First-principles data

[r2SCAN] Hf₀.₅Zr₀.₅O₂ (polar orthorhombic, No. 29) doped with La on 6.25% of cation sites and Cl on 3.12% of anion sites, cell relaxed to zero stress, single Hf₁₅Zr₁₅La₂O₆₂Cl₂ SQS, all units switched together through Pbcm, oxygen penetrating the cation planes (remark: the same calculation in r2SCAN+rVV10 missed its lab check; real films switch at far lower fields): intrinsic coercive field from the path's steepest slope (forward) = 13.8 MV/cm, intrinsic coercive field from the path's steepest slope (backward) = 12.6 MV/cm
[PBE0-D3(BJ)/SMD//B3LYP-D4] In-N bond breaking by H2O in the water-solvated In(OH)₂(H₂O)-NHIn(OH)₂(H₂O) cluster model of InN, pure-water hydrolysis, 3 explicit water molecules added (remark: this method missed its lab check; the metal has fewer neighbors than in many solids, so may react far more easily than its film; the metal may hold too few waters; ωB97M-V's barriers on metals are below measured ones; forms with a further bridge, which can be much lower, were left out): Gibbs energy barrier at 25 °C (largest rise from the reactants or any minimum reached first) = 51.2 kJ/mol, log10 of the Eyring rate per bond in s⁻¹ (25 °C, in pure water) = 3.8
[LAK + Landauer transport] the antiphase boundary on (2 3 1) with displacement vector 1/2[1 -1 1] in CsCl-type ScAl (remark: the same calculation in r2SCAN missed its lab check on pure metals' clean boundaries): specific resistance = 3.19 fΩ m², mean electron reflection probability = 54.4 %, Landauer conductance per area = 0.1704 ×10¹⁵ S/m²
[HSE06] alpha-alumina (space group R3̄c), vanadium on the Al site, charge 0, spin 1, about C3 symmetry, nucleus: Al with 6 O at 1.85 to 1.99 Å, 2.69 Å from the atom with the most spin: quadrupole coupling eQVzz/h of ²⁷Al = 2.79 MHz, field-gradient asymmetry η = 0.00, net spin on the atom (in its Voronoi cell) = 0.001 electrons
[r2SCAN+rVV10] isolated Y adatom on Au(111) (remark: this method missed its lab check on metal adatoms): adsorption energy from the free atom (negative if bound) = -4.941 eV
[CCSD(T) with measured sublimation enthalpies and rev-vdW-DF2's formation energy of the solid] reaction Ta(CH3)3Cl2(g) + 35/4 SiH2Cl2(g) → TaSi2(s) + 15/4 SiCl4(g) + 3 SiH3CH3(g) + 2 H2(g) + 9/2 HCl(g): reaction enthalpy at 298 K = -0.41 eV
[r2SCAN ΔSCF on HSE06 geometries] Si₄O₅N₂-on-silicon system with (001) substrate orientation, Si atom (bonded to 1 H at 1.47 Å, 2 O at 1.65 to 1.67 Å and 1 N at 1.78 Å; bonded to the added H; 2.5 Å into the amorphous Si4O5N2 from the interface) at an O vacancy with added H (charge -1; 2.1 Å into the amorphous Si4O5N2 from the interface) in a stack (remark: atoms' shifts narrowly missed their lab check; one small model of the interface; the frozen core made Si's shifts 12% too large in test molecules): core-level Si 2p binding-energy shift (relative to the same atom without the defect) = -0.89 eV
[TASK] O_i close to the Si(110)–SiO₂ boundary, 1.2 Å from interface 2 into the Si, q = 0: bonded to 2 Si, q = -2: bonded to 2 Si (remark: one site in one model; a metastable level in HSE06; its rebonding leaves an atom further out short of a bond; a charge may be bound only by the small cell; the same calculation in HSE06 missed its lab check): transition level above valence band of Si (-1/-2) = 0.91 eV
[r2SCAN+rVV10] pristine Ru(0001), band of the symmetric stretch of H bonded to B and Ru (the lower in wavenumber of 2 such; one mode per cell) at the reacting site after the step BH3 → BH2* + H*, slab model with a cell area of 1.0 nm² (remark: such values missed their lab check in r2SCAN+rVV10; the product may have lower forms): harmonic wavenumber = 1837 cm-1, harmonic wavenumber with D in place of H = 1326 cm-1
[r2SCAN+rVV10] borophosphosilicate glass with three B and two P to 14 Si (modelled as Si28B6P4O75), reaction Si-O + HCl → Si-Cl + H-O of one molecule with one Si-O bond, at one 1.61 Å bond picked for a low transition state, with the attacked Si bonded to 4 O, and the leaving O to 2 Si at an angle of 140° to the bond (remark: barely checked against measurements; the glass is a bond-switching model; probably about 0.2 eV too low, to judge by coupled cluster on molecules; the highest of 2 saddles; the attacked bond doesn't fully break): transition-state energy (relative to the free gas and the empty glass) = 0.96 eV, activation barrier (from the molecule's lowest state beside the bond) = 0.98 eV
[rev-vdW-DF2//r2SCAN+rVV10] aniline adsorbed on α-cristobalite SiO2(101) with 4.9 OCH3 per nm², undissociated, 0.61 molecules/nm² (remark: not checked against measurements; at best metastable, as a reacted form is lower in r2SCAN+rVV10): adsorption energy (negative if bound) = -0.57 eV
[transition-state theory on r2SCAN+rVV10] amorphous SiOCN containing 11 atomic percent hydrogen (modeled as Si₄₀O₄₀N₁₈C₁₀H₁₄), one NO molecule, at one cell's bottleneck, in a ring of 8 Si, 2 C, 1 N and 5 O atoms, centred 1.96 Å from the nearest atom of the undisturbed glass, closest contact N to H 2.33 Å (remark: not checked against measurements; the glass is a bond-switching model; the search can miss sites where the gas takes an electron or reacts; uncertain by an order of magnitude or more; a real film may be far more permeable): log10 of the permeability in mol/(m s Pa) (that cell's, dilute gas, 200 °C) = -23.9, log10 of the permeability in mol/(m s Pa) (that cell's, dilute gas, 400 °C) = -21.4